DFT results

When substitutional mercury on the gallium site (site 2 of 6) in a sheet of Ga6Te5Se (1 of 18 replaced) is calculated with GGA-PBEsol, the calculated max. energy gap near EF is 1.413 eV and the calculated energy gap between occupied and unoccupied states is 0.000 eV.